At the rev-vdW-DF2 level, Zr in place of one Si atom 1.5 Å below the Si-terminated IrSi(011) surface (axes b < a < c) (remark: a whole plane shifted sideways, so it may depend on the slab's size) shows a height of Zr relative to the top atomic plane of the clean surface of -1.67 Å, a Zr displacement from the ideal lattice site of 0.67 Å, a Zr–Ir nearest-neighbour distance of 2.58 Å, a Zr–Si nearest-neighbour distance of 2.82 Å, a q_Bader(Zr) of 1.63 e and a greatest distance moved by a host atom of 0.79 Å. At the rev-vdW-DF2 level, Zr incorporated at one Si lattice site in the surface plane of CoSi2(110) with mixed Co–Si termination shows a height of Zr relative to the top atomic plane of the clean surface of 0.34 Å, a Zr displacement from the ideal lattice site of 0.41 Å, a Zr–Co nearest-neighbour distance of 2.52 Å, a Zr–Si nearest-neighbour distance of 2.76 Å, a q_Bader(Zr) of 1.36 e and a greatest distance moved by a host atom of 0.35 Å. At the rev-vdW-DF2 level, the Zr_Ta defect 4.6 Å below the Ta(110) surface shows a height of Zr relative to the top atomic plane of the clean surface of -4.56 Å, a Zr displacement from the ideal lattice site of 0.02 Å, a Zr–Ta nearest-neighbour distance of 2.91 Å, a q_Bader(Zr) of 0.80 e and a greatest distance moved by a host atom of 0.08 Å. According to rev-vdW-DF2, the Zr_W defect 2.2 Å below the W(110) surface has a height of Zr relative to the top atomic plane of the clean surface of -2.16 Å, a Zr displacement from the ideal lattice site of 0.01 Å, a Zr–W nearest-neighbour distance of 2.76 Å, a q_Bader(Zr) of 1.10 e and a greatest distance moved by a host atom of 0.09 Å.